{"formula": "monoclinic ordered Ba₀.₂Ca₀.₈Te", "sg": "C2/m", "case": "at 300 K", "xc": "r²SCAN+rVV10", "median free path (heat carriers) [nm]": 37, "median speed (heat carriers) [km/s]": 1.9, "median lifetime (heat carriers) [ps]": 18}